Calculated properties

When hexagonal Sc6Sn2Si (P-62m) is calculated with r2SCAN, the ε2^inter(0.5 eV) is 32, the ε2^inter(0.75 eV) is 22, the ε2^inter(1 eV) is 17, the ε2^inter(1.25 eV) is 15, the ε2^inter(1.5 eV) is 18 and the ε2^inter(2 eV) is 18.